Calculated properties

KRuO3 (P21/m, No. 11) / r²SCAN / mean distance from the K site to its 4 nearest neighbours 2.707 Å
K3TaSe3S (Cm, No. 8) / HSE06 / mean distance from the K site to its 4 nearest neighbours 3.378 Å